DFT results

Q: What does vdW-DF-cx give for Ba substituting for Sr in Sr6TiO8 (Fm-3m) (1 in 12) (remark: doubtful: it includes the strain energy of another functional's geometry)?
A: The substitutional energy is 0.77 eV.

Q: What does r²SCAN+D3(BJ) give for SiSbSe3 (R-3)?
A: The calculated band gap Eg is 0.76 eV.

Task: estimate the r2SCAN meta-GGA result for the (110) face of AuNiSb (gold nickel antimonide) (F4̄3m, No. 216) (d_slab = 6.4 Å).
Answer: work function φ 4.76 eV

Task: estimate the DD-RSH-CAM result for neutral Xe in an interstitial position in tetragonal germanium(IV) sulfide (I4̄2d, No. 122) (30 atoms/cell).
Answer: calculated largest energy gap near the Fermi level 3.673 eV and calculated HOMO-LUMO gap 3.673 eV
In experiments on undoped GeS2 (amorphous), the optical gap is 3.2 eV (298 K, approximate).

Q: What does r2SCAN meta-GGA give for a Cl atom occupying an O lattice site (next to 4 Mg and 2 Ni) in MgNiO₂ (magnesium nickel oxide) (Pmmm, No. 47) (1 out of 24) (remark: doubtful)?
A: The total spin magnetic moment of the cell is 0.000 μB and the largest local magnetic moment (spin contribution) is 1.567 μB.

Task: estimate the DFT (PBEsol) result for a neutral Nb-site vacancy (next to 4 C and 2 N) in C2 N2 Nb3 Ti1 (I4/mmm, No. 139) (32 atoms/cell).
Answer: density of states within about 0.4 eV of the Fermi energy 0.340 states/eV per atom

Task: estimate the DFT-LDA result for MoNi5 (Cmmm).
Answer: density of states within about 0.4 eV of the Fermi energy 1.068 states/eV per atom

Task: estimate the HISS result for the (11-20) surface of AgCl (R3m) (8.4 Å film).
Answer: electron affinity 4.32 eV
As measured, AgCl (Fm-3m) has an electron affinity of 3 eV.

Q: What does r2SCAN meta-GGA give for quaternary Heusler TiFeCoSn (remark: doubtful)?
A: The density of states within about 0.2 eV of the Fermi energy is 0.931 states/eV per atom, the ⟨vF⟩ is 2.039 10⁵ m/s, the spin polarisation of the electronic states near the Fermi level is -40.87 % and the largest local magnetic moment (spin contribution) is 1.806 μB.

Task: estimate the rVV10 result for a nanosheet of Cl1 Hg1 Te1 (P1̄, No. 2) (4-layer stack).
Answer: harmonic average of the effective mass of holes over crystal directions 0.214 mₑ

Q: What does MACE-MPA-0 (machine-learned potential) give for NbNiSi (P4/nmm)?
A: The lowest optical phonon frequency at Γ (imaginary shown as negative) is 126.3 cm^-1.

Q: What does GAM give for NiAgAl2 (Fm-3m)?
A: The density of states within about 0.4 eV of the Fermi energy is 0.278 states/eV per atom and the NiAl–AgAl mixing energy (Pm3̄m endmembers as reference) is 52.68 meV/atom.

Task: estimate the MACE-MPA-0 (machine-learned potential) result for a (001)-oriented intermetallic La₅Ir₂ surface (C2/c, No. 15) (d_slab = 7.3 Å).
Answer: surface energy 0.74 J m⁻²

Task: estimate the DFT (PBEsol) result for Ge substituting for P (site 4 of 5) in In4Al4P5Sb3 (Pm) (1 in 10) (remark: doubtful).
Answer: substitutional energy 1.01 eV

Task: estimate the r2SCAN meta-GGA result for the (100) face of Sc₄ZrN₄ (scandium zirconium nitride) (I4/m, No. 87) (d_slab = 10.7 Å).
Answer: work function φ 2.42 eV

Q: What does r²SCAN-L give for a Zr atom occupying a Ta lattice site (6-fold site) in Ta₃C₂ (tantalum carbide) (R3̄m, No. 166) (1 out of 21) (remark: doubtful: it includes the strain energy of another functional's geometry)?
A: The substitutional energy is -0.69 eV.